ScHf₃Zr₆ in C2/m by r²SCAN -> density of states at the Fermi level with spin-orbit coupling 0.91 per eV per atom, spin-orbit-corrected cohesive energy E_coh 5.52 eV per atom
SrCuPS4 in I-4 by r2SCAN+rVV10 -> shear modulus G 12.4 GPa, modulus of elasticity 33.3 GPa, Poisson ratio (ν) 0.34, theoretical density 3.07 g/cm^3, bulk modulus 33.1 GPa, elastic anisotropy index Aᵁ 1.3
La₂Y₂S₃ in C2/m by r2SCAN+rVV10 -> C44 39.4 GPa, C55 36.4 GPa, C66 63.0 GPa, C15 9.0 GPa, C25 -7.5 GPa, C35 15.3 GPa
CsAgCdCl₄ in P2₁/m by r2SCAN + spin-orbit coupling -> electronic band gap at the r2SCAN+SOC level 2.88 eV
FeB2O4 in P-1 by r2SCAN+U -> shear modulus G 87.8 GPa, modulus of elasticity 226 GPa, Poisson ratio (ν) 0.29, theoretical density 4.14 g/cm^3, bulk modulus 167 GPa, elastic anisotropy index Aᵁ 1.3
Li₄PdHgSn₂ in P4̄m2 by r²SCAN -> density of states at the Fermi level with spin-orbit coupling 0.25 per eV per atom
Ba₇Sb₄O in C2/m by r2SCAN+rVV10 -> shear modulus G 12.1 GPa, modulus of elasticity 31.4 GPa, Poisson ratio (ν) 0.29, theoretical density 4.83 g/cm^3, bulk modulus 24.7 GPa, elastic anisotropy index Aᵁ 0.81
CsK₂Yb(PO₄)₂ in P3̄m1 by r²SCAN -> valence band effective density of states Nv at 300 K 7.9e+20 cm⁻³, spacing between the uppermost valence band and the next one of like spin 0.00 eV, energy spacing ΔE between the α- and β-spin valence-band tops 0.14 eV
ScZr₃C₄ in P2/c by r²SCAN -> ε′(633 nm) -2.0, imaginary part of the dielectric constant at a wavelength of 633 nm 12
BaAgAu10 in Pmmm by r²SCAN -> heat of formation -0.23 eV per atom
Sr3Mg3Al8 in Immm by r²SCAN -> Al–Al nearest-neighbor distance 2.70 Å, Mg–Al nearest-neighbor distance 2.84 Å, Mg–Mg nearest-neighbor distance 3.11 Å, Sr–Al nearest-neighbor distance 3.30 Å
EuPdGe in P2₁/c by r²SCAN -> C44 26.3 GPa, C55 32.6 GPa, C66 20.8 GPa, C15 -10.5 GPa, C25 8.2 GPa, C35 -5.6 GPa
La₂Zn₆Ge₃ in P6̄2m by r²SCAN -> interband ε2 at 0.5 eV 10, interband ε2 at 0.75 eV 23, interband ε2 at 1 eV 25, interband ε2 at 1.25 eV 28, interband ε2 at 1.5 eV 30, interband ε2 at 2 eV 37
NaZnHP₂O₇ in P1̄ by r²SCAN -> principal EFG component Vzz at the Na site 1.01 ×10²¹ V/m², sodium electric field gradient (EFG) asymmetry parameter 0.53, unsigned quadrupole coupling constant (QCC) of Na 2.53 MHz, Na NQR frequency ν_NQR (highest line) 1.33 MHz, principal EFG component Vzz at the Zn site 2.17 ×10²¹ V/m², zinc electric field gradient (EFG) asymmetry parameter 0.56
BGGS in P1 by r²SCAN -> C24 4.5 GPa, C25 1.8 GPa, C26 -8.3 GPa, C34 -3.4 GPa, C35 6.4 GPa, C36 1.9 GPa
BaBi₂S₄ in Cc by r2SCAN+rVV10 -> energy above the convex hull 56 meV/atom, crystal binding energy relative to isolated atoms 3.83 eV per atom, theoretical density 6.03 g/cm^3, spin-orbit-corrected formation energy per atom -0.939 eV per atom
La₄YTe₅ in I4/m by r2SCAN+rVV10 -> calculated band-gap energy 0.00 eV
C₄H₈Cl₂O₂Sn in P2₁/c by r2SCAN+rVV10 -> C44 5.2 GPa, C55 7.6 GPa, C66 4.3 GPa, C15 0.0 GPa, C25 0.7 GPa, C35 1.2 GPa
Sc2Fe12P7 in Pm by r²SCAN -> volume per atom 12.2 A^3/atom
CsKZrCl₆ in P3̄1c by r2SCAN+rVV10 -> principal EFG component Vzz at the Cl site 5.98 ×10²¹ V/m², chlorine electric field gradient (EFG) asymmetry parameter 0.10, unsigned quadrupole coupling constant (QCC) of Cl 11.8 MHz, Cl NQR frequency ν_NQR (highest line) 5.92 MHz
hexagonal Cs₂NaFeF₆ by HSE06 -> calculated minimum direct band gap 5.21 eV
silver sulfide in Cmcm by r²SCAN -> bulk modulus 25.2 GPa
TlNbOCl4 in Pbca by r2SCAN+rVV10 -> volume per atom 25.9 A^3/atom
RbCeVO5 in C2/c by r²SCAN -> mean net atomic charge of Rb from Bader analysis 0.87 e, mean net atomic charge of Ce from Bader analysis 2.43 e, mean net atomic charge of V from Bader analysis 2.27 e, mean net atomic charge of O from Bader analysis -1.11 e